{"compound": "Tl2CuTaTe4", "space_group": "C2/c", "method": "DD-r²SCANH with spin-orbit coupling", "computed VBM–CBM gap [eV]": 1.32}
{"compound": "half-Heusler titanium cobalt antimonide(100) surface", "space_group": "F-43m", "system": "NM calculation", "method": "r²SCAN+rVV10", "γ_surf [J/m2]": 2.40}
{"compound": "Be2SnGe2As2Te", "space_group": "P-4m2", "method": "r²SCAN+rVV10", "bulk modulus B_0 [GPa]": 67}
{"compound": "BeGa2O4", "space_group": "Fd-3m", "method": "r2SCAN", "bulk modulus B_0 [GPa]": 210}
{"compound": "LaAgPoO", "space_group": "P4/nmm", "method": "r2SCAN", "computed VBM–CBM gap [eV]": 1.20}
{"compound": "Ba39RuO40", "space_group": "P4/m", "method": "HSE06", "computed VBM–CBM gap [eV]": 1.69}
{"compound": "NaScZr2N4", "space_group": "R-3m", "method": "r2SCAN", "magnetization M [μB per atom]": 0.00}
{"compound": "GaAlN2", "space_group": "I-42d", "method": "the study of doping limits (r²SCAN, against HSE06's band edges)", "p-type pinning energy relative to the VBM [eV]": 0.25, "n-type doping limit below the CBM [eV]": -0.74}
{"compound": "LiTi2Ta6Nb10C15S6", "space_group": "P31m", "method": "r2SCAN", "magnetization M [μB per atom]": 0.00}
{"compound": "Sc2W5B7(130) surface", "space_group": "Cmcm", "method": "r2SCAN", "E_vac − E_F [eV]": 4.25}
{"compound": "K2NiF4-type dibarium stannate", "lab value": "Ba2SnO4 (I4/mmm): density = 6.4 g/cm³ (nanostructure, experimental, nanocrystalline powder, hydrostatic in toluene)", "method": "r2SCAN", "crystal density [g/cm^3]": 6.59, "ΔE vs. competing phases [meV atom⁻¹]": -31, "E_coh [eV/atom]": 5.26}
{"compound": "Fe5Co9NiSi5", "space_group": "P2_1", "method": "r2SCAN", "crystal density [g/cm^3]": 7.62, "ΔE vs. competing phases [meV atom⁻¹]": 25, "E_coh [eV/atom]": 5.09, "total density of states (TDOS) at E_F [per eV per atom]": 0.24}
{"compound": "Tl2Ti2O7", "space_group": "Fd-3m", "method": "HSE06", "computed VBM–CBM gap [eV]": 0.67}
{"compound": "CsZn4Ga5Se12", "space_group": "P1", "method": "r²SCAN+rVV10", "bulk modulus B_0 [GPa]": 42}
{"compound": "Co3Si(110) surface", "space_group": "Fm-3m", "method": "RPBE", "E_ads(O) from RPBE [eV]": 0.06, "E_ads(N) from RPBE [eV]": -0.27, "RPBE adsorption energy of N relative to that of O [eV]": -0.33}
{"compound": "AgBi2O4", "space_group": "P4/ncc", "method": "HSE06", "computed E_g (direct) [eV]": 1.89}
{"compound": "Zr7MoN8", "space_group": "Fm-3m", "method": "r2SCAN", "crystal density [g/cm^3]": 7.44, "ΔE vs. competing phases [meV atom⁻¹]": 51, "E_coh [eV/atom]": 6.97, "total density of states (TDOS) at E_F [per eV per atom]": 0.31}
{"compound": "CsPt3Ga4", "space_group": "P4/mmm", "method": "r²SCAN+rVV10", "crystal density [g/cm^3]": 9.33, "E_coh [eV/atom]": 4.37, "total density of states (TDOS) at E_F [per eV per atom]": 0.362}
{"compound": "tI32-BaGe3", "method": "r²SCAN+rVV10", "modulus of rigidity [GPa]": 38, "Young modulus [GPa]": 92}
{"compound": "C4N4S3", "space_group": "Pbcn", "method": "r²SCAN+rVV10", "bulk modulus B_0 [GPa]": 14}
{"compound": "CoZnGa", "space_group": "P4/nmm", "method": "r2SCAN", "site magnetic moment (max.) [μB]": 0.92, "magnetic polarization J [T]": 0.00, "absolute spin polarisation at the Fermi level [%]": 0.00, "energy change from FM to the most stable non-FM ordering [meV per magnetic atom]": -4.8}
{"compound": "Ga2S3 (digallium trisulfide)", "space_group": "Imm2", "method": "r²SCAN+rVV10", "self-trapping energy E_ST of a hole [eV]": 0.18, "self-trapped hole level depth [eV]": 0.80}
{"compound": "NaSr2Ti3ON5", "space_group": "P4/nmm", "method": "r2SCAN", "formation energy [eV/atom]": -1.76}
{"compound": "Rb2MgCdF6", "space_group": "P4/mmm", "method": "r2SCAN", "bulk modulus B_0 [GPa]": 71}